{"compound": "WMoS3O", "space_group": "Amm2", "method": "PET-MAD-S 1.6 (machine-learned potential)", "elastic Debye temperature θD [K]": 450.5}
{"compound": "MnFe2Co", "space_group": "Imma", "method": "MACE-MPA-0 (machine-learned potential)", "elastic Debye temperature θD [K]": 467.1}
{"compound": "HfSnSiGeO8", "space_group": "I-4m2", "method": "MACE-MPA-0 (machine-learned potential)", "elastic Debye temperature θD [K]": 510.8}
{"compound": "Ag3Pt", "space_group": "Pm-3m", "method": "PBE", "elastic Debye temperature θD [K]": 215.0}
{"compound": "ScAlO3", "space_group": "Cm", "method": "MACE-MPA-0 (machine-learned potential)", "elastic Debye temperature θD [K]": 673.1}
{"compound": "ScAlN2", "space_group": "P4/mmm", "method": "PBEsol", "elastic Debye temperature θD [K]": 996.2}
{"compound": "Li2Sr6SbAsO12", "space_group": "R-3", "method": "MACE-MPA-0 (machine-learned potential)", "elastic Debye temperature θD [K]": 441.0}
{"compound": "SnPbGe2", "space_group": "Pm", "method": "PET-MAD-S 1.6 (machine-learned potential)", "elastic Debye temperature θD [K]": 196.9}
{"compound": "Si2Sb3AsO14", "space_group": "P3", "method": "SevenNet-0 (machine-learned potential)", "elastic Debye temperature θD [K]": 320.9}
{"compound": "ordered Cd0.25Hg0.75S", "space_group": "P-43m", "method": "PET-OMAD-S (machine-learned potential)", "elastic Debye temperature θD [K]": 167.4}
{"compound": "LaLuO3", "space_group": "Imma", "method": "SevenNet-0 (machine-learned potential)", "elastic Debye temperature θD [K]": 375.2}
{"compound": "CuAu-I Al0.5Ga0.5As", "method": "PBE", "elastic Debye temperature θD [K]": 350.5}